Simulation summary

compound, symmetry, system, functional, remark, substitution energy [eV]
In2Rh3Y3, P63/mcm, "Ag replacing In, 1 out of 8", r2SCAN+D3(BJ), doubtful: it includes the strain energy of another functional's geometry, 0.95
Pt10GeSi4, P-1, "Sn substituting for Si (site 2 of 2), 1 in 8", MACE-MPA-0 (machine-learned potential), doubtful, 1.36
Ni5PtFeMn, Pmmm, "Re replacing Mn, 1 out of 4", r2SCAN meta-GGA, -, 1.64
platinous sulfide, P42/m, "Ir replacing Pt (site 1 of 3), 1 out of 16", DFT-LDA, doubtful: it includes the strain energy of another functional's geometry, 1.58
ordered In0.75Al0.25P0.5As0.5, Amm2, "N replacing As, 1 out of 8", r2SCAN meta-GGA, -, 0.98
HfWCr4, F-43m, "Ti substituting for Cr, 1 in 16", BLYP, doubtful: it includes the strain energy of another functional's geometry, -0.13
Ruddlesden-Popper Ba2SnO4, I4/mmm, "Br substituting for O (next to 1 Sn), 1 in 20", r2SCAN meta-GGA, -, 3.78
ordered Sn0.0625Ge0.75Si0.1875, P3m1, "As replacing Si (site 2 of 3), 1 out of 9", r2SCAN meta-GGA, -, 0.48
vysotskite (PdS), P42/m, "Bi substituting for Pd (site 3 of 3), 1 in 16", r2SCAN+rVV10, -, 0.88
In7Y, Fm-3m, "Tl replacing In (next to 10 In and 2 Y), 1 out of 28", DFT (PBEsol), -, 0.15
Sn4GeSi7, P1, "Bi substituting for Sn (site 2 of 4), 1 in 12", r2SCAN meta-GGA, -, 0.87
Nb14VSn, P4/mmm, "Zr substituting for Nb (site 3 of 5), 1 in 28", DFT (PBEsol), -, 0.16
CoNi2Zn, I4/mmm, "Ir substituting for Co, 1 in 8", DFT (PBEsol), -, 0.09
AlIr3V2, P4/mmm, "Sn replacing Al, 1 out of 4", rVV10, doubtful: it includes the strain energy of another functional's geometry, 2.51
HfGeO4, I41/a, "Pd substituting for Hf, 1 in 8", DFT (PBEsol), -, 11.71
Ru3Sn7, Im-3m, "Ag substituting for Sn (7-fold site), 1 in 28", DFT (PBEsol), doubtful, 1.85
Rh4Y2MgP3, C222, "Zr replacing Y, 1 out of 6", DFT (PBEsol), doubtful: it relaxed to a cell whose proportions differ from the given one's by over 8%, 0.73
ordered MoS0.5Se1.25Te0.25, Pm, "vanadium replacing Mo (next to 2 S, 3 Se and 1 Te), 1 out of 16", HSE06+D3(BJ), doubtful: it includes the strain energy of another functional's geometry, 0.11
ordered Hg0.5Zn0.5Se, P-4m2, "Ag replacing Zn, 1 out of 8", BEEF-vdW, -, 1.68
ordered GaAs0.75Sb0.25, Pmm2, "Ge replacing As (site 1 of 2), 1 out of 12", PBEsol+D3(BJ), doubtful: it includes the strain energy of another functional's geometry, 0.79
niobium diboride, P-3m1, "Bi replacing Nb, 1 out of 18", HSE06 hybrid DFT, -, 8.91
indium(II) sulfide, Pnnm, "Y replacing In, 1 out of 16", MACE-MPA-0 (machine-learned potential), -, -2.24
Ga8TeSe3S4, Pm, "P substituting for S (site 1 of 4), 1 in 8", r2SCAN+D3(BJ)-ATM+SOC, doubtful: it includes the strain energy of another functional's geometry, 1.78
Fe2RbTe3, C2221, "Rh replacing Fe, 1 out of 8", r2SCAN meta-GGA, "doubtful: the cells may differ in a second way, such as a distortion that only some of them made, so their differences needn't come from the stated change", 0.03